| crystal | symmetry | method | remark | bulk modulus [GPa] |
|---|---|---|---|---|
| rhombohedral ScBiSe2Te | R3m, No. 160 | PBE+D3(BJ) | - | 36 |
| monoclinic Pt3PdGe2Si2 | Pm, No. 6 | MACE-MPA-0 (machine-learned potential) | - | 154 |
| ZnIn6SiN8 | P3m1 | SevenNet-0 (machine-learned potential) | - | 125 |
| monoclinic SnGe3Si2N8 | Pm, No. 6 | SevenNet-0 (machine-learned potential) | - | 147 |
| trigonal Mo3Ta2CN4 | P3m1, No. 156 | PET-OMat-S (machine-learned potential) | - | 342 |
| InSbSe2Te | R3m | PET-OMat-S+D3(BJ) (machine-learned potential) | - | 39 |
| Mg4SeTe3 | P-4m2 | MACE-MPA-0 (machine-learned potential) | - | 39 |
| Sn3S4Se2 | P-3m1 | PBE+D3(BJ) | - | 35 |
| tetragonal Al8Fe4Th | I4/mmm, No. 139 | PET-OMat-S (machine-learned potential) | - | 120 |
| rhombohedral In2TeSe | R3m, No. 160 | PET-OMat-S+D3(BJ) (machine-learned potential) | - | 26 |
| rhombohedral SnHfZn2O6 | R3, No. 146 | SevenNet-l3i5 (machine-learned potential) | - | 163 |
| orthorhombic GaInAs2 | Amm2, No. 38 | PET-MAD-S 1.6+D3(BJ) (machine-learned potential) | - | 60 |
| In3PAs2 | Imm2 | r2SCAN | - | 61 |
| cubic GeSiO3 | Pm-3m, No. 221 | PBE | - | 221 |
| rhombohedral Ni4MgS6 | R-3, No. 148 | PET-OMat-S (machine-learned potential) | - | 105 |
| rhombohedral Co7AgO8 | R-3m, No. 166 | PET-OMat-S (machine-learned potential) | doubtful: it relaxed to a cell whose proportions differ from the given one's by over 8% | 159 |